First-principles data

r2SCAN run on Pb2FeTaO6 (P4/mmm), -3.6% biaxial strain in the (110) plane (remark: not the ground state) finished: strain normal to the (110) plane = 2.994 %
BEEF-vdW run on Mg8Cu5AuGe2 (C2/m), at 4 GPa finished: volume = 16.2 Å³ per atom